{"compound": "WMoO6 (tungsten molybdenum oxide)", "space_group": "Cmcm", "system": "Cmcm-type order, 67% pairs of dissimilar atoms", "method": "DFT (PBEsol)", "density [g/cm³]": 5.620, "mean distance to the nearest neighbour [Å]": 1.812, "lattice constant a [Å]": 7.512, "lattice constant b [Å]": 7.916, "lattice constant c [Å]": 7.469}
{"compound": "VFeSi (vanadium iron silicide)", "space_group": "F-43m", "method": "DFT (PBEsol)", "density [g/cm³]": 5.669, "mean distance to the nearest neighbour [Å]": 2.341, "lattice constant a [Å]": 5.406, "mean distance from the Fe site to its 8 nearest neighbours [Å]": 2.341}
{"compound": "YScGaN3 (yttrium scandium gallium nitride)", "space_group": "P3m1", "method": "DFT (PBE)", "density [g/cm³]": 5.670, "mean distance to the nearest neighbour [Å]": 2.265, "lattice constant a [Å]": 3.268, "lattice constant c [Å]": 7.778, "mean distance from the Ga site to its 6 nearest neighbours [Å]": 2.228}
{"compound": "TaSiC2", "space_group": "P3m1", "method": "DFT (PBEsol)", "density [g/cm³]": 7.949, "mean distance to the nearest neighbour [Å]": 1.960, "lattice constant a [Å]": 3.214, "lattice constant c [Å]": 10.88, "mean distance from the Ta site to its 4 nearest neighbours [Å]": 2.062}
{"compound": "In2HfWO7 (indium hafnium tungsten oxide)", "space_group": "Cm", "method": "DFT (PBEsol)", "density [g/cm³]": 6.832, "mean distance to the nearest neighbour [Å]": 1.957, "lattice constant a [Å]": 6.633, "lattice constant b [Å]": 9.425, "lattice constant c [Å]": 5.568, "β of the conventional cell [°]": 100.6}
{"compound": "YAuAl intermetallic", "space_group": "F-43m", "method": "DFT (PBE)", "density [g/cm³]": 7.213, "mean distance to the nearest neighbour [Å]": 2.860, "lattice constant a [Å]": 6.605, "mean distance from the Y site to its 4 nearest neighbours [Å]": 2.860}
{"compound": "VWS2Se2", "space_group": "P-6m2", "method": "PBE+D3(BJ)", "density [g/cm³]": 6.993, "mean distance to the nearest neighbour [Å]": 2.444, "lattice constant a [Å]": 3.218, "lattice constant c [Å]": 12.10, "mean distance from the V site to its 6 nearest neighbours [Å]": 2.365}
{"compound": "ZrMoCS", "space_group": "P-6m2", "method": "DFT (PBE)", "density [g/cm³]": 6.775, "mean distance to the nearest neighbour [Å]": 2.319, "lattice constant a [Å]": 3.346, "lattice constant c [Å]": 11.69, "mean distance from the Zr site to its 3 nearest neighbours [Å]": 2.298}
{"compound": "MgPb2S3 (magnesium lead sulfide)", "space_group": "Pmn21", "method": "DFT (PBEsol)", "density [g/cm³]": 6.197, "mean distance to the nearest neighbour [Å]": 2.661, "lattice constant a [Å]": 4.107, "lattice constant b [Å]": 16.76, "lattice constant c [Å]": 4.163, "mean distance from the Pb site to its 4 nearest neighbours [Å]": 2.892}
{"compound": "SnMgS2 (tin magnesium sulfide)", "space_group": "P4mm", "method": "rev-vdW-DF2", "density [g/cm³]": 3.519, "mean distance to the nearest neighbour [Å]": 2.552, "lattice constant a [Å]": 4.908, "lattice constant c [Å]": 4.058, "mean distance from the S site to its 4 nearest neighbours [Å]": 2.634}
{"compound": "LuTaO4", "space_group": "P-4m2", "observed": "LuTaO4 (phase not stated): density = 9.75 g/cm³", "method": "DFT (PBE)", "density [g/cm³]": 10.39, "lattice constant a [Å]": 3.550, "lattice constant c [Å]": 5.324}
{"compound": "KBiTi2O6", "space_group": "I-42m", "observed": "K0.5Bi0.5TiO3 (alloy, tetragonal, P4mm): density = 5.77 g/cm³ (ceramic, 298 K, X-ray density, powder XRD Rietveld)", "method": "DFT (r2SCAN)", "density [g/cm³]": 6.216, "mean distance to the nearest neighbour [Å]": 2.080, "lattice constant a [Å]": 5.455, "lattice constant c [Å]": 7.896, "mean distance from the Ti site to its 6 nearest neighbours [Å]": 1.968}
{"compound": "Pb4S3Se", "space_group": "Cmmm", "method": "DFT (PBE)", "density [g/cm³]": 7.518, "mean distance to the nearest neighbour [Å]": 3.008}
{"compound": "Pb6SeS2Te3", "space_group": "P31m", "method": "DFT (PBE)", "density [g/cm³]": 6.157, "mean distance to the nearest neighbour [Å]": 2.944, "lattice constant a [Å]": 9.239, "lattice constant c [Å]": 6.454, "mean distance from the Pb site to its 4 nearest neighbours [Å]": 3.064}
{"compound": "gallium(III) arsenide", "space_group": "P63/mmc", "observed": "GaAs (zincblende, F-43m): density = 5.31 g/cm³ (300 K)", "method": "DFT (PBE)", "density [g/cm³]": 6.041, "mean distance to the nearest neighbour [Å]": 2.710, "lattice constant a [Å]": 3.781, "lattice constant c [Å]": 6.424, "shortest distance from Ga to another atom [Å]": 2.710}
{"compound": "NaAsSSe", "space_group": "R3m", "method": "DFT (PBE)", "density [g/cm³]": 3.930, "mean distance to the nearest neighbour [Å]": 2.714, "lattice constant a [Å]": 3.856, "lattice constant c [Å]": 20.57, "mean distance from the As site to its 6 nearest neighbours [Å]": 2.673}